Computed values

compound & functional & shortest V–V interatomic distance [Å] \\
\hline
Σ9 (114)[1-10] symmetric tilt grain boundary in bcc V & r2SCAN & 2.19 \\